First-principles data

HSE gives ZnGeF6 (space group P-31c) an energy at which optical absorption first reaches 10 per micrometre of 8.220 eV, a reflectivity R(λ = 589 nm) of 3.162 %, a n at 589 nm of 1.433, an extinction coefficient at 589 nm of 0.000, a n at 193 nm of 1.526 and an extinction coefficient at 193 nm of 0.000.

LDA gives Fe2Pt7 (space group P-31m) a net magnetization of 0.9 μB/atom.

r²SCAN predicts that C3Ge5PbSi7 (space group R3m) (under an applied pressure of 8 GPa) has a cell parameter a of 3.604 Å, a unit-cell parameter c of 71.73 Å, a ρ_calc of 4.957 g cm⁻³, an average distance from each atom to its closest neighbor of 2.101 Å, a minimum distance from Si to its nearest neighbors of 1.839 Å and a maximum first-shell bond length around silicon of 2.321 Å.

rSCAN gives AgBa2Hg4Sb3 (space group P-4m2) (remark: doubtful) a density of states N(E) averaged over approximately E_F ± 0.2 eV of 0.348 states/eV per atom.

GGA-PBEsol gives Al4CuNiRu2 (space group P4mm) an elastic stiffness constant C33 of 205.7 GPa, an elastic stiffness constant C44 of 109.9 GPa, a Poisson's ratio from the Hill-averaged bulk and shear moduli of 0.325, a longitudinal wave velocity of the polycrystalline aggregate of 6.241 km/s, a S-wave velocity of the polycrystalline material of 3.181 km/s and a Θ_D (elastic) of 453.7 K.

r²SCAN predicts that Co2IrSi4W2 (space group P3m1) has a density of states N(E) averaged over approximately E_F ± 0.2 eV of 0.590 states/eV per atom, a Hill-averaged shear modulus G_H of 85.59 GPa, a VRH Young's modulus of 227.0 GPa, an elastic stiffness constant C11 of 337.7 GPa, an elastic stiffness constant C12 of 166.9 GPa and an elastic stiffness constant C13 of 149.5 GPa.

v2-sregTM predicts that Fe4MnPt3 (space group Pmmm) has a density of states N(E) averaged over approximately E_F ± 0.2 eV of 0.752 states/eV per atom, an electron spin polarization in an energy window around E_F of -48.39 % and a maximum spin magnetic moment on a single atom of 3.509 μ_B.

GGA-PBEsol gives monoclinic lanthanum tantalate (space group P21/c) an E_f of -3.3 eV per atom.

GGA-PBEsol predicts that CaI6KNaSr (space group R3) has a cell parameter a of 8.240 Å, a unit-cell parameter c of 21.62 Å, a ρ_calc of 3.727 g cm⁻³, an average distance from each atom to its closest neighbor of 3.165 Å, a minimum distance from K to its nearest neighbors of 3.387 Å and a maximum first-shell bond length around potassium of 3.574 Å.

HSE gives Mn4SSe3 (space group P-43m) (remark: not the ground state; doubtful) a computed VBM–CBM gap of 1.4 eV.

r²SCAN gives Ag4LuO8Y (space group I-4) a ρ_calc of 7.879 g cm⁻³, an average distance from each atom to its closest neighbor of 2.105 Å, a cell parameter a of 5.883 Å, a unit-cell parameter c of 10.03 Å and an average Ag-site bond length (4 nearest neighbors) of 2.074 Å.

AM05 gives W2Mn3Au (space group P63/mmc) a density of states N(E) averaged over approximately E_F ± 0.4 eV of 1.210 states/eV per atom, an electron spin polarization in an energy window around E_F of 24.62 % and a maximum spin magnetic moment on a single atom of 0.456 μ_B.

LDA (VWN) gives Cr3IrN (space group Pm-3m) a net magnetization of 0.0 μB/atom.

RPA@r2SCAN predicts that CaO3Tl (space group Pm-3m) has an E_f of -1.2 eV per atom.

OFR2 predicts that antiperovskite Ca3OSn (space group Pm-3m) (+1.5% biaxial strain in (110), no Poisson relaxation) has a ΔE vs. the undeformed cell of 3.602 meV atom⁻¹ and a ⟨σ_∥⟩ (tension positive) of 2.259 GPa.

GGA-PBEsol gives Y2RuNiGe4 (space group Amm2) a density of states N(E) averaged over approximately E_F ± 0.2 eV of 0.522 states/eV per atom, a Hill-averaged shear modulus G_H of 30.48 GPa, a VRH Young's modulus of 83.85 GPa, a Poisson's ratio from the Hill-averaged bulk and shear moduli of 0.376, a longitudinal wave velocity of the polycrystalline aggregate of 4.604 km/s and a S-wave velocity of the polycrystalline material of 2.055 km/s.

SCAN+rVV10 predicts that PbPd2Sn3 (space group Pn-3m) (remark: doubtful) has a density of states N(E) averaged over approximately E_F ± 0.4 eV of 0.387 states/eV per atom.

evGW0@r2SCAN gives In3AlP2Sb2 (space group P-4m2) a computed minimum direct band gap of 0.862 eV.

rev-vdW-DF2 predicts that Zr2TiS3Se3 (space group R3) (+1% uniaxial strain along [11-20]) has a V/N of 23 Å3/atom.

r²SCAN gives Al2MoTi3 (space group Cmmm) ((100) in-plane biaxial strain of +3%) a density of states N(E) averaged over approximately E_F ± 0.4 eV of 0.584 states/eV per atom, a ΔE vs. the undeformed cell of 22.79 meV atom⁻¹ and a ⟨σ_∥⟩ (tension positive) of 7.517 GPa.

r²SCAN predicts that AgNi4Sn (space group F-43m) has a Poisson's ratio from the Hill-averaged bulk and shear moduli of 0.382, a longitudinal wave velocity of the polycrystalline aggregate of 4.738 km/s, a S-wave velocity of the polycrystalline material of 2.071 km/s and a Θ_D (elastic) of 295.1 K.

HSE06+D3 gives C14H8Se2 (space group Pbca) (under an applied pressure of 2 GPa) a computed VBM–CBM gap of 3.1 eV.

r²SCAN gives Ni4Pd3Pt (space group I4/mmm) ((001) in-plane biaxial strain of +1.5%) a computed VBM–CBM gap of 0.0 eV.

MACE-MPA-0 (machine-learned potential) predicts that Hg2Mg3Se5 (space group I-4m2) ((001) in-plane biaxial strain of -0.75%) has a ΔE vs. the undeformed cell of 0.407 meV atom⁻¹ and a ⟨σ_∥⟩ (tension positive) of -0.305 GPa.